{"formula": "LaCoAsN", "sg": "P4/nmm", "xc": "r²SCAN", "number of electrons in occupied 5d states per La atom": 1.7, "mean energy of the filled lanthanum 5d states measured from the Fermi level [eV]": -3.38, "number of electrons in occupied 4f states per La atom": 0.2, "mean energy of the filled lanthanum 4f states measured from the Fermi level [eV]": -2.44, "number of electrons in occupied 3d states per Co atom": 8.0, "mean energy of the filled cobalt 3d states measured from the Fermi level [eV]": -1.88}
{"formula": "cubic Ra2CrNpO6", "sg": "Fm-3m", "xc": "r2SCAN+U", "number of electrons in occupied 2p states per O atom": 5.0, "band center ε_2p − E_VBM of occupied O states [eV]": -3.00}
{"formula": "monoclinic Nd(HF)(BF4)2F", "sg": "P2_1/m", "xc": "r²SCAN", "number of electrons in occupied 5d states per Nd atom": 0.9, "band center ε_5d − E_VBM of occupied Nd states [eV]": -2.82, "number of electrons in occupied 2p states per B atom": 0.8, "band center ε_2p − E_VBM of occupied B states [eV]": -4.64, "number of electrons in occupied 1s states per H atom": 0.3, "band center ε_1s − E_VBM of occupied H states [eV]": -5.86}
{"formula": "Sr2Au4GaGe3", "sg": "P-4m2", "xc": "r²SCAN", "number of electrons in occupied 4s states per Ge atom": 1.7, "mean energy of the filled germanium 4s states measured from the Fermi level [eV]": -8.58, "number of electrons in occupied 4p states per Ge atom": 3.2, "mean energy of the filled germanium 4p states measured from the Fermi level [eV]": -3.20}
{"formula": "tetragonal BaAl4", "sg": "I4/mmm", "xc": "r²SCAN", "number of electrons in occupied 5p states per Ba atom": 5.9, "mean energy of the filled barium 5p states measured from the Fermi level [eV]": -13.66, "number of electrons in occupied 3p states per Al atom": 2.4, "mean energy of the filled aluminum 3p states measured from the Fermi level [eV]": -2.96}
{"formula": "monoclinic beryllium diphosphide", "sg": "C2/c", "xc": "r²SCAN", "number of electrons in occupied 3p states per P atom": 3.4, "band center ε_3p − E_VBM of occupied P states [eV]": -3.99}
{"formula": "Mn2Rh5ZnB2", "sg": "P4/mbm", "xc": "r²SCAN", "number of electrons in occupied 3d states per Mn atom": 5.4, "mean energy of the filled manganese 3d states measured from the Fermi level [eV]": -3.06, "number of electrons in occupied 4d states per Rh atom": 8.4, "mean energy of the filled rhodium 4d states measured from the Fermi level [eV]": -2.88, "number of electrons in occupied 3d states per Zn atom": 9.9, "mean energy of the filled zinc 3d states measured from the Fermi level [eV]": -7.11}
{"formula": "rhombohedral NaSmS2", "sg": "R-3m", "xc": "r²SCAN", "number of electrons in occupied 5d states per Sm atom": 1.8, "number of electrons in occupied 3p states per S atom": 4.9, "band center ε_3p − E_VBM of occupied S states [eV]": -1.39}
{"formula": "Ti2VFe5B2", "sg": "P4/mbm", "xc": "r²SCAN", "number of electrons in occupied 3d states per Ti atom": 2.9, "mean energy of the filled titanium 3d states measured from the Fermi level [eV]": -2.11, "number of electrons in occupied 3d states per V atom": 3.9, "mean energy of the filled vanadium 3d states measured from the Fermi level [eV]": -2.35, "number of electrons in occupied 3d states per Fe atom": 6.9, "mean energy of the filled iron 3d states measured from the Fermi level [eV]": -1.92}
{"formula": "monoclinic CsAlP2Se2S5", "sg": "C2", "xc": "r2SCAN+rVV10", "number of electrons in occupied 3p states per S atom": 4.6, "band center ε_3p − E_VBM of occupied S states [eV]": -2.53}
{"formula": "tetragonal Sn5Te4Se", "sg": "I4/mmm", "xc": "r2SCAN+rVV10", "number of electrons in occupied 5s states per Sn atom": 1.9, "mean energy of the filled tin 5s states measured from the Fermi level [eV]": -6.60, "number of electrons in occupied 5p states per Sn atom": 1.9, "number of electrons in occupied 5s states per Te atom": 1.8, "mean energy of the filled tellurium 5s states measured from the Fermi level [eV]": -11.78, "number of electrons in occupied 5p states per Te atom": 4.3}
{"formula": "Mg4NiIrIn2", "sg": "P-6m2", "xc": "r²SCAN", "number of electrons in occupied 3d states per Ni atom": 9.0, "mean energy of the filled nickel 3d states measured from the Fermi level [eV]": -1.46, "number of electrons in occupied 5d states per Ir atom": 8.5, "mean energy of the filled iridium 5d states measured from the Fermi level [eV]": -2.35, "number of electrons in occupied 5s states per In atom": 1.5, "mean energy of the filled indium 5s states measured from the Fermi level [eV]": -5.87}
{"formula": "orthorhombic ScMn6Ge6", "sg": "Immm", "xc": "r²SCAN", "number of electrons in occupied 3d states per Sc atom": 2.0, "mean energy of the filled scandium 3d states measured from the Fermi level [eV]": -2.39, "number of electrons in occupied 3d states per Mn atom": 5.9, "mean energy of the filled manganese 3d states measured from the Fermi level [eV]": -2.16, "number of electrons in occupied 4s states per Ge atom": 1.4, "mean energy of the filled germanium 4s states measured from the Fermi level [eV]": -9.09}
{"formula": "tetragonal MgIn4Sn5", "sg": "P4/mmm", "xc": "r²SCAN", "number of electrons in occupied 5s states per In atom": 1.4, "mean energy of the filled indium 5s states measured from the Fermi level [eV]": -4.53, "number of electrons in occupied 5p states per In atom": 1.7, "mean energy of the filled indium 5p states measured from the Fermi level [eV]": -4.00, "number of electrons in occupied 5s states per Sn atom": 1.6, "mean energy of the filled tin 5s states measured from the Fermi level [eV]": -6.62}
{"formula": "cubic LuCu6O8Br", "sg": "Fm-3m", "xc": "r²SCAN", "number of electrons in occupied 5d states per Lu atom": 1.1, "mean energy of the filled lutetium 5d states measured from the Fermi level [eV]": -4.73, "number of electrons in occupied 4f states per Lu atom": 14, "mean energy of the filled lutetium 4f states measured from the Fermi level [eV]": -2.51, "number of electrons in occupied 3d states per Cu atom": 9.2, "mean energy of the filled copper 3d states measured from the Fermi level [eV]": -3.00}
{"formula": "C36H20N10O10Pb2", "sg": "P-1", "xc": "r2SCAN+rVV10", "number of electrons in occupied 6s states per Pb atom": 1.9, "band center ε_6s − E_VBM of occupied Pb states [eV]": -5.01, "number of electrons in occupied 6p states per Pb atom": 1.0, "band center ε_6p − E_VBM of occupied Pb states [eV]": -3.05, "number of electrons in occupied 2p states per C atom": 2.7, "band center ε_2p − E_VBM of occupied C states [eV]": -5.05}
{"formula": "tetragonal YFe2Co9", "sg": "P4/mbm", "xc": "r²SCAN", "number of electrons in occupied 4d states per Y atom": 2.4, "mean energy of the filled yttrium 4d states measured from the Fermi level [eV]": -2.71, "number of electrons in occupied 3d states per Fe atom": 6.6, "mean energy of the filled iron 3d states measured from the Fermi level [eV]": -3.28, "number of electrons in occupied 3d states per Co atom": 7.8, "mean energy of the filled cobalt 3d states measured from the Fermi level [eV]": -2.85}
{"formula": "orthorhombic CaYCo2Si4", "sg": "Amm2", "xc": "r²SCAN", "number of electrons in occupied 4d states per Y atom": 2.2, "mean energy of the filled yttrium 4d states measured from the Fermi level [eV]": -2.89, "number of electrons in occupied 3d states per Co atom": 8.1, "mean energy of the filled cobalt 3d states measured from the Fermi level [eV]": -1.72, "number of electrons in occupied 3p states per Si atom": 3.0, "mean energy of the filled silicon 3p states measured from the Fermi level [eV]": -3.44}
{"formula": "hexagonal HfZrBiP", "sg": "P-6m2", "xc": "r²SCAN", "number of electrons in occupied 6p states per Bi atom": 3.6, "mean energy of the filled bismuth 6p states measured from the Fermi level [eV]": -2.79, "number of electrons in occupied 3p states per P atom": 3.7, "mean energy of the filled phosphorus 3p states measured from the Fermi level [eV]": -4.28}
{"formula": "C14H18Cl2HgN2", "sg": "P-4b2", "xc": "r2SCAN+rVV10", "number of electrons in occupied 2p states per C atom": 2.9, "band center ε_2p − E_VBM of occupied C states [eV]": -4.98, "number of electrons in occupied 3p states per Cl atom": 5.7, "band center ε_3p − E_VBM of occupied Cl states [eV]": -1.32}
{"formula": "half-Heusler MgNiBi", "sg": "F-43m", "xc": "r²SCAN", "number of electrons in occupied 3d states per Ni atom": 9.1, "mean energy of the filled nickel 3d states measured from the Fermi level [eV]": -1.54, "number of electrons in occupied 6s states per Bi atom": 1.8, "mean energy of the filled bismuth 6s states measured from the Fermi level [eV]": -11.38, "number of electrons in occupied 6p states per Bi atom": 4.1, "mean energy of the filled bismuth 6p states measured from the Fermi level [eV]": -3.24}
{"formula": "orthorhombic Y12Co5Ag", "sg": "Immm", "xc": "r²SCAN", "number of electrons in occupied 4d states per Y atom": 2.1, "mean energy of the filled yttrium 4d states measured from the Fermi level [eV]": -1.43, "number of electrons in occupied 3d states per Co atom": 7.9, "mean energy of the filled cobalt 3d states measured from the Fermi level [eV]": -1.92, "number of electrons in occupied 4d states per Ag atom": 9.8, "mean energy of the filled silver 4d states measured from the Fermi level [eV]": -4.76}
{"formula": "rhombohedral K2TlLaBr6", "sg": "R3", "xc": "r2SCAN+rVV10", "number of electrons in occupied 4f states per La atom": 0.2, "band center ε_4f − E_VBM of occupied La states [eV]": -1.10, "number of electrons in occupied 4p states per Br atom": 5.5, "band center ε_4p − E_VBM of occupied Br states [eV]": -1.40}
{"formula": "tetragonal Pd12PtCu3", "sg": "P4/mmm", "xc": "r²SCAN", "number of electrons in occupied 4d states per Pd atom": 9.3, "mean energy of the filled palladium 4d states measured from the Fermi level [eV]": -2.66, "number of electrons in occupied 5d states per Pt atom": 9.0, "mean energy of the filled platinum 5d states measured from the Fermi level [eV]": -2.96, "number of electrons in occupied 3d states per Cu atom": 9.8, "mean energy of the filled copper 3d states measured from the Fermi level [eV]": -2.01}
{"formula": "orthorhombic MnPd4Pt", "sg": "Cmmm", "xc": "r²SCAN", "number of electrons in occupied 3d states per Mn atom": 5.4, "mean energy of the filled manganese 3d states measured from the Fermi level [eV]": -2.78, "number of electrons in occupied 4d states per Pd atom": 9.3, "mean energy of the filled palladium 4d states measured from the Fermi level [eV]": -2.67, "number of electrons in occupied 5d states per Pt atom": 9.0, "mean energy of the filled platinum 5d states measured from the Fermi level [eV]": -3.08}
{"formula": "orthorhombic La6PtAg5", "sg": "Cmmm", "xc": "r²SCAN", "number of electrons in occupied 4d states per Ag atom": 9.7, "mean energy of the filled silver 4d states measured from the Fermi level [eV]": -5.08}
{"formula": "TlCuMnCl5", "sg": "C2/c", "xc": "r2SCAN+U+rVV10", "number of electrons in occupied 6s states per Tl atom": 2.0, "band center ε_6s − E_VBM of occupied Tl states [eV]": -3.17, "number of electrons in occupied 6p states per Tl atom": 0.8, "number of electrons in occupied 3d states per Cu atom": 9.4, "band center ε_3d − E_VBM of occupied Cu states [eV]": -2.29, "number of electrons in occupied 3d states per Mn atom": 5.2}
{"formula": "Ca3Ag2Au", "sg": "P4/mmm", "xc": "r²SCAN", "number of electrons in occupied 4d states per Ag atom": 9.9, "mean energy of the filled silver 4d states measured from the Fermi level [eV]": -5.06, "number of electrons in occupied 5d states per Au atom": 9.8, "mean energy of the filled gold 5d states measured from the Fermi level [eV]": -4.75}
{"formula": "monoclinic ErPN2", "sg": "P2_1/m", "xc": "r²SCAN", "number of electrons in occupied 5d states per Er atom": 1.4, "band center ε_5d − E_VBM of occupied Er states [eV]": -4.54, "number of electrons in occupied 3p states per P atom": 2.2, "band center ε_3p − E_VBM of occupied P states [eV]": -6.55, "number of electrons in occupied 2p states per N atom": 4.3, "band center ε_2p − E_VBM of occupied N states [eV]": -4.10}
{"formula": "TiIr", "sg": "Pm-3m", "xc": "r²SCAN", "number of electrons in occupied 3d states per Ti atom": 2.8, "mean energy of the filled titanium 3d states measured from the Fermi level [eV]": -3.23, "number of electrons in occupied 5d states per Ir atom": 8.0, "mean energy of the filled iridium 5d states measured from the Fermi level [eV]": -4.04}
{"formula": "triclinic C22H24O16Pr2", "sg": "P-1", "xc": "r2SCAN+rVV10", "number of electrons in occupied 2p states per O atom": 4.8, "band center ε_2p − E_VBM of occupied O states [eV]": -3.18}
{"formula": "hexagonal LaAuPb", "sg": "P6_3/mmc", "xc": "r²SCAN", "number of electrons in occupied 5d states per La atom": 1.9, "mean energy of the filled lanthanum 5d states measured from the Fermi level [eV]": -2.46, "number of electrons in occupied 4f states per La atom": 0.2, "mean energy of the filled lanthanum 4f states measured from the Fermi level [eV]": -1.65, "number of electrons in occupied 5d states per Au atom": 9.6, "mean energy of the filled gold 5d states measured from the Fermi level [eV]": -4.89}